{"compound": "Ta2BS2", "space_group": "#164", "method": "DFT (PBE)", "ΔE_f [eV per atom]": -0.95}